DFT results

Calculations on MgCdSe₂ (R3m) with MACE-MPA-0 (machine-learned potential) yield a lowest optical-branch frequency at the BZ center (negative for an imaginary mode) of 45.15 cm-1.